PdNiAuIn2 [P3m1] | HISS | volume 17.8 Å³ per atom